{"formula": "IrPSi", "sg": "Pmn21, #31", "case": "(111)-oriented surface", "xc": "r2SCAN", "surface energy γ [J/m2]": 1.77}
{"formula": "SZr2", "sg": "P63/mmc, #194", "case": "(20-21)-oriented surface", "xc": "r2SCAN", "surface energy γ [J/m2]": 1.75}
{"formula": "AlB12LiMg2Y2", "sg": "Pmm2, #25", "case": "(012)-oriented surface", "xc": "r2SCAN", "surface energy γ [J/m2]": 1.96}
{"formula": "OsSi2", "sg": "Cmce, #64", "case": "(101)-oriented surface", "xc": "r2SCAN", "surface energy γ [J/m2]": 1.74}
{"formula": "Ge3Hf4O16Rb4", "sg": "R3m, #160", "case": "(10-11)-oriented surface", "xc": "r2SCAN", "remark": "may be polar", "surface energy γ [J/m2]": 0.61}
{"formula": "B17Mg3N14", "sg": "P-6m2, #187", "case": "(0001)-oriented surface", "xc": "r2SCAN", "surface energy γ [J/m2]": 0.06}
{"formula": "GeIn2N2O2", "sg": "Imma, #74", "case": "(001)-oriented surface", "xc": "r2SCAN+rVV10", "remark": "may be polar", "surface energy γ [J/m2]": 1.77}
{"formula": "BiCuLi2", "sg": "F-43m, #216", "case": "(110)-oriented surface", "xc": "r2SCAN", "surface energy γ [J/m2]": 0.47}
{"formula": "Be4Co3Pt", "sg": "P4/mmm, #123", "case": "(201)-oriented surface", "xc": "r2SCAN", "surface energy γ [J/m2]": 2.46}
{"formula": "Ir5Li3NiZn", "sg": "P1, #1", "case": "(10-1)-oriented surface", "xc": "r2SCAN", "surface energy γ [J/m2]": 1.76}
{"formula": "BiIr3S6", "sg": "P-31c, #163", "case": "(0001)-oriented surface", "xc": "r2SCAN", "surface energy γ [J/m2]": 0.41}
{"formula": "AlLiSb2Sr", "sg": "P3m1, #156", "case": "(11-22)-oriented surface", "xc": "r2SCAN", "surface energy γ [J/m2]": 0.56}